With HSE06, we obtain for AlGa₅P₄Sb₂ (Pmm2) a calculated bandgap energy of 1.02 eV.